Simulation summary

Q: What does r²SCAN+U give for PbCo15(CO3)16 [R-3]?
A: The density is 4.40 g/cm³ and the energy above competing phases is 16 meV/atom.

Q: What does r2SCAN meta-GGA give for Na₆CuGe₂(011̄2) surface [R3̄m]?
A: The work function is 2.42 eV.

Q: What does RPBE give for CaCu₃Ir₄O₁₂ [Im3̄] (compare: mixture)?
A: The volume in RPBE is 10.92 Å³ per atom, the formation energy in RPBE is -0.711 eV per atom and the largest moment on an atom in RPBE is 0.00 μB.

Task: estimate the r²SCAN+rVV10 result for Mn5GeSi2 [Cmcm].
Answer: bulk modulus 147 GPa

Q: What does r²SCAN+rVV10 give for HgZn₂Te₂S [Cmc2₁]?
A: The density is 6.35 g/cm³, the energy above competing phases is 82 meV/atom and the cohesive energy is 2.49 eV/atom.

Q: What does r2SCAN meta-GGA give for the (310) surface of U2Al [C2/m]?
A: The surface energy is 1.53 J/m².

Task: estimate the r²SCAN+rVV10 result for the (210) surface of ZrRhSb [F-43m] (remark: may be polar).
Answer: surface energy 2.11 J/m²

Task: estimate the r²SCAN, against HSE06's band edges result for Li on Ga's site in beta-Ga2O3 [C2/m].
Answer: defect's donor level, below the conduction-band bottom 3.06 eV and defect's deepest level, from the nearer band edge 1.97 eV

Q: What does r2SCAN meta-GGA give for Ca2Rh12Ge7 [P-6]?
A: The root-mean-square Fermi velocity is 2.19 10⁵ m/s, the plasma frequency along a is 1.82 eV, the plasma frequency along b is 1.82 eV and the plasma frequency along c is 2.27 eV.

Task: estimate the r2SCAN meta-GGA result for ScFeGa3 [Pm-3m].
Answer: energy of formation -0.40 eV per atom

Task: estimate the r2SCAN meta-GGA result for ErZnAsO [P4/nmm].
Answer: volume 16.8 Å³ per atom

Q: What does r2SCAN meta-GGA give for Ca₂Eu₂In₂N [I4₁/amd]?
A: The volume is 25.9 Å³ per atom.

Q: What does the study of adsorption in HSE06+D4 (starting from r²SCAN+rVV10's structures) give for the (114) surface of AgIn3Sb2Te2 [P-4m2] (slab: large)?
A: The adsorption energy of H by HSE06+D4 is 0.68 eV.

Task: estimate the r²SCAN+U+rVV10 result for Na₃CuF₆ [R3̄].
Answer: volume 12.7 Å³ per atom

Task: estimate the r²SCAN+rVV10 result for the (100) surface of Mg2TeO5 [C2/c].
Answer: ionization potential 6.96 eV

Q: What does r2SCAN meta-GGA give for Li₃Nd₃Mo₂O₁₂ [Ia3̄d]?
A: The bulk modulus is 135 GPa.

Task: estimate the r2SCAN meta-GGA result for the (103) surface of TiV3C [Pnma].
Answer: work function 3.84 eV

Q: What does r2SCAN meta-GGA give for the (001) surface of AgZn2InS4 [I-42m]?
A: The surface energy is 0.63 J/m².

Task: estimate the r²SCAN+rVV10 result for NiSi₃P₄ [I4̄2m].
Answer: energy of formation -0.30 eV per atom

Q: What does the study of doping limits (r²SCAN, against HSE06's band edges) give for stillwellite-type PrGeBO5 [P31]?
A: The n-type doping limit below the conduction-band bottom is 1.84 eV and the p-type doping limit above the valence-band top is 1.34 eV.

Q: What does r²SCAN+U+rVV10, without spin-orbit coupling, over all directions give for CaCrO3 [Pnma]?
A: The mean electron mass is 9.73 electron masses.

Q: What does r2SCAN meta-GGA give for Ti₂Ru(110) surface [I4/mmm]?
A: The surface energy is 2.20 J/m².

Q: What does r²SCAN+rVV10 give for CsPr(CO₃)₂ [P1̄]?
A: The density is 4.45 g/cm³ and the energy above competing phases is -46 meV/atom.

Task: estimate the r2SCAN meta-GGA result for LaNi₂Cu₃ [P6/mmm].
Answer: density 8.43 g/cm³, energy above competing phases -4 meV/atom, cohesive energy 4.36 eV/atom and states at Fermi level 0.33 per eV per atom

Task: estimate the r²SCAN+rVV10 result for pyrochlore Cd₂Ta₂O₇.
Answer: energy of formation -2.55 eV per atom

Q: What does r²SCAN+rVV10 give for La2Sc2O5 [Imma]?
A: The net moment is 0.00 μB per atom.

Q: What does r2SCAN meta-GGA give for thortveitite-type Sc2Ge2O7 [C2/m]?
A: The elongation of the equilibrium shape is 1.111, the flatness of the equilibrium shape is 1.35, the share of the equilibrium shape on its main form of face is 42 %, the mean surface energy of the equilibrium shape is 1.11 J/m², the formation energy of a 5 nm particle is -2.645 eV per atom and the sphericity of the equilibrium shape is 0.90.

Q: What does HSE06+D3 give for ZrTe₂Br₂ [C2/m]?
A: The volume is 28.7 Å³ per atom.

Task: estimate the HSE06 hybrid DFT result for Sn₂MoO₆ [P4₂/mnm].
Answer: largest atomic moment 1.09 μB, magnetisation 0.00 T and lead of parallel spins over the best other order -10 meV per magnetic atom

Task: estimate the r2SCAN meta-GGA result for Zr₆F [P3̄1m] (non-spin-polarized).
Answer: energy of formation -0.62 eV per atom

Task: estimate the a hydrogen-like model (on r²SCAN's band mass) result for Al_Si in Cu₂ZnSiTe₃S [Cm] (remark: a hydrogen-like estimate).
Answer: defect's acceptor level, above the valence-band top 0.03 eV and defect's deepest level, from the nearer band edge 0.03 eV

Q: What does r2SCAN meta-GGA give for Ta₁₈PdGe₁₁(311̄) surface [C2]?
A: The surface energy is 1.93 J/m².